Computed values

[rev-vdW-DF2] β-Si₃N₄(0001) with surface densities of 6.0 nm⁻² for NH₂ and 6.0 nm⁻² for NH, band of the N-H stretch of weakly hydrogen-bonded NH bonded to two Si (2 modes per cell) at the reacting site before the step N-H* + B2H6 → N-B2H5* + H2, 1.5 nm² cell (remark: such values missed their lab check in r2SCAN+rVV10): mean harmonic wavenumber weighted by IR intensity = 3260 cm-1
[DFT-PBEsol] low-cristobalite SiO₂(101) (single-silanol coverage: 4.9 nm⁻²), band of the O-H stretch of OH bonded to Si (one mode per cell) at the reacting site before the step O-SiMe3* + HfCl4 → O-HfCl3* + SiMe3Cl (earlier: SiMe3(NMe2) binds at O-H and loses NMe2 as HNMe2), 1.6 nm² cell (remark: such values missed their lab check in r2SCAN+rVV10): harmonic vibrational frequency = 3651 cm-1
[DFT-PBEsol] 2×1-reconstructed (100) face of silicon with one hydrogen atom chemisorbed on every dimer atom, band of the antisymmetric N-C stretch of CH3 bonded to N (2 modes per cell) at the reacting site after the step Si-H* + HfCp(NMe2)3 → Si-Hf(C5H5)(NMe2)2* + HNMe2, 1.2 nm² cell (remark: the product may have lower forms): mean harmonic wavenumber weighted by IR intensity = 1172 cm-1
[r²SCAN+rVV10] amorphous InGaZnO₄ surface model (OH coverage = 6.9 nm⁻²), loss peak (mostly the O-H stretch of hydrogen-bonded OH bonded to Ga) in the infrared difference spectrum (after less before, reacting groups only, field normal to the surface, 20 cm-1 line width) of the step O-ZrCl3* + H2O → O-ZrCl2(OH)* + HCl (earlier: ZrCl4 binds at O-H and loses Cl as HCl), 1.2 nm² cell (remark: such values missed their lab check in r2SCAN+rVV10; one small patch, and a learned potential made the glass; other bonds also changed, which the equation doesn't show; the product may have lower forms): harmonic vibrational frequency = 3652 cm-1
[rev-vdW-DF2] clean Ru(0001) surface, band of the C-O stretch of CO bonded to Ru (one mode per cell) at the reacting site after the step CoCp(CO)2 → Co(C5H5)(CO)* + CO*, 1.0 nm² cell (remark: such values missed their lab check in r2SCAN+rVV10; the product may have lower forms): harmonic vibrational frequency = 1937 cm-1
[DFT-PBEsol] sphalerite-type ZnS(110) with a 2:1 mix of molecular and dissociated (SH + H) H₂S, totaling one molecule per surface Zn, band of the S-H stretch of hydrogen-bonded SH2 bonded to Zn (the lower in wavenumber of 2 such; one mode per cell) at the reacting site before the step S-H* + HfCl4 → S-HfCl3* + HCl, 1.2 nm² cell: harmonic vibrational frequency = 1862 cm-1
[RPBE at r²SCAN's lattice] HfZrO4 (space group Pc), La on Zr's site next to N on O's site, polar orthorhombic phase, Hf and Zr in alternate (001) planes, charge +2, at a 3-fold site of O, C1 symmetry, local vibrational mode: the only one (remark: its lab check passed, but had no case like this): harmonic frequency = 912 cm-1
[DFT-PBEsol] clean Mo(110) surface, band of the antisymmetric deformation of CH3 bonded to N (the lower in wavenumber of 2 such; 2 modes per cell) at the reacting site before the step NMe2* → NMe* + CH3* (earlier: NMe2 is adsorbed alone), 1.1 nm² cell (remark: such values missed their lab check in r2SCAN+rVV10): mean harmonic wavenumber weighted by IR intensity = 1299 cm-1
[DFT (r2SCAN)] zinc-blende InP (space group F-43m), Be on In's site next to a vacancy of P, charge +2, C3v symmetry, local vibrational mode: the highest of 4 found about its light atoms, 2-fold degenerate (remark: the defect has a further local mode, which wasn't calculated; further local modes may be missing): harmonic frequency = 562 cm-1, harmonic mode frequency ω (64-site supercell, Brillouin zone sampled at one point) = 563 cm-1
[HSE06 at r²SCAN's lattice] monoclinic hafnium oxide (space group No. 14), substitutional Si impurity at the Hf site complexed with a substitutional La impurity at the Hf site, charge -1, C1 symmetry, local vibrational mode: the 2nd highest of 3 (remark: its lab check passed, but had no case like this; the structure may be metastable in r2SCAN): harmonic frequency = 888 cm-1
[PBEsol at r²SCAN's lattice] corundum (alumina), substitutional N impurity at the O site complexed with a substitutional N impurity at the O site, charge +1, C1 symmetry, local vibrational mode: the only one, mainly a stretch of N-N (remark: its lab check passed, but had no case like this): harmonic frequency = 989 cm-1
[HSE06 at r²SCAN's lattice] cubic yttrium oxide (space group No. 206), substitutional F impurity at the O site complexed with a substitutional Al impurity at the Y site, charge 0, C1 symmetry, local vibrational mode: the highest of 2, mainly a stretch of O-Al (remark: its lab check passed, but had no case like this; may lie within the host's longitudinal optical band): harmonic frequency = 648 cm-1
[rev-vdW-DF2] hydroxylated monoclinic ZrO₂(-111) slab carrying 4.5 bridging OH groups per square nanometer, band of the O-H stretch of OH bonded to Hf and two Zr (one mode per cell) at the reacting site before the step O-HfCl3* + H2O → O-HfCl2(OH)* + HCl (earlier: HfCl4 binds at O-H and loses Cl as HCl), 1.3 nm² cell (remark: such values missed their lab check in r2SCAN+rVV10): harmonic vibrational frequency = 3596 cm-1
[rev-vdW-DF2] bare Ge(100), with buckled dimers (p(2×2)), band of the skeletal bend at N bonded to two C, Ge and Hf (mixed with the skeletal bend at Ge bonded to three Ge and N; rock of CH3 bonded to C; the highest in wavenumber of 3 such; one mode per cell) at the reacting site after the step Hf(NEtMe)4 → Hf(NEtMe)3* + NEtMe*, 1.3 nm² cell (remark: the product may have lower forms): harmonic vibrational frequency = 543 cm-1
[HSE06 at r²SCAN's lattice] 4H-silicon carbide, substitutional Mg impurity at the Si site complexed with a substitutional B impurity at the Si site, 4H polytype, charge -1, C1 symmetry, local vibrational mode: the highest of 3, mostly of atoms other than the defect's B, in a phonon gap (remark: its lab check passed, but had no case like this; the ground state's spin is unsure): harmonic frequency = 720 cm-1